tetragonal intermetallic TiAgAl₂ in P4/mmm by r2SCAN meta-GGA => D(E_F) 0.45 per eV per atom
PaIrAl in P-62m by r2SCAN meta-GGA => D(E_F) 0.49 per eV per atom
hexagonal hafnium palladium aluminum germanide (Hf₃PdAl₃Ge₂) in P6̄2m by r2SCAN meta-GGA => D(E_F) 0.48 per eV per atom
tetragonal intermetallic La₅Ag₂Zn in I4/mcm by r2SCAN meta-GGA => D(E_F) 1.18 per eV per atom
monoclinic yttrium nickel aluminum germanide (Y₄Ni₂AlGe₄) in C2/m by r2SCAN meta-GGA => D(E_F) 0.32 per eV per atom
tetragonal strontium magnesium palladium antimonide (Sr₂MgPd₃Sb₄) in P4̄m2 by r2SCAN meta-GGA => D(E_F) 0.36 per eV per atom
Sc6GaP2 in Immm by r2SCAN meta-GGA => D(E_F) 0.63 per eV per atom
hexagonal thorium platinum phosphide (Th₂PtP₂) in P6₃/mmc by r2SCAN meta-GGA => D(E_F) 0.21 per eV per atom
Na4CuPu3S8 in R-3m by r2SCAN meta-GGA => D(E_F) 0.71 per eV per atom
orthorhombic tantalum cobalt boride (TaCo₃B₂) in Imma by r2SCAN meta-GGA => D(E_F) 0.48 per eV per atom
monoclinic intermetallic Ti₂Ta₃W₂ in C2/m by r2SCAN meta-GGA => D(E_F) 1.15 per eV per atom
Pd5As in C2/m by r2SCAN meta-GGA => D(E_F) 0.49 per eV per atom
ErNi2B2C in I4/mmm by r2SCAN meta-GGA => D(E_F) 0.55 per eV per atom
Y3Sb2S in Immm by r2SCAN+rVV10 => D(E_F) 0.29 per eV per atom
cubic rhodium gallium boride (Rh₆Ga₂B) in Fm3̄m by r2SCAN meta-GGA => D(E_F) 0.66 per eV per atom
orthorhombic intermetallic Ti₉Nb₄Al₁₁ in Cmmm by r2SCAN meta-GGA => D(E_F) 0.52 per eV per atom
tetragonal intermetallic Hf₃NbZn₂ in P4/mmm by r2SCAN meta-GGA => D(E_F) 0.91 per eV per atom
triclinic MoO₂Te in P1̄ by r2SCAN+U => D(E_F) 0.20 per eV per atom
monoclinic hafnium zirconium nitride (HfZr₅N₆) in C2/m by r2SCAN meta-GGA => D(E_F) 0.31 per eV per atom
orthorhombic intermetallic Sc₅NbRu₆ in Immm by r2SCAN meta-GGA => D(E_F) 0.56 per eV per atom
tetragonal intermetallic TaNiIrZn in I4̄m2 by r2SCAN meta-GGA => D(E_F) 0.15 per eV per atom
hexagonal scandium cobalt aluminum germanide (Sc₃CoAl₃Ge₂) in P6̄2m by r2SCAN meta-GGA => D(E_F) 0.29 per eV per atom
PdCu4Ga in P-3m1 by r2SCAN meta-GGA => D(E_F) 0.32 per eV per atom
trigonal rubidium gold oxide (Rb₉Au₃O₂) in P3̄m1 by r2SCAN meta-GGA => D(E_F) 0.38 per eV per atom